DFT results

We ran LAK with a full core hole on r2SCAN geometries on an O atom (neighbours Ga at 1.88 Å (which has 4 O), In at 2.18 Å (6 O), In at 2.26 Å (5 O), In at 2.29 Å (5 O); 2.72 Å from the defect) at an O vacancy (charge 0; the missing O was bonded to 2 In and 2 Zn; nearest metals Zn at 1.5 Å, Zn at 1.9 Å, In at 1.9 Å, In at 2.4 Å and Ga at 3.5 Å) in a-InGaZnO4 (cooling rate 270 K/ps) (remark: such values missed their lab check; a learned potential made the glass) and found that its O K-edge XAS onset shift vs. the same atom in the defect-free structure is -0.44 eV and its O K-edge absorption centroid shift relative to the same atom without the defect is -0.07 eV.